compound; space group; theory; density [g/cm³]; energy above competing phases [meV/atom]; cohesive energy [eV/atom]; states at Fermi level [per eV per atom]
BeHfSi; No. 194; r2SCAN+rVV10; 8.57; -88; 5.83; 0.12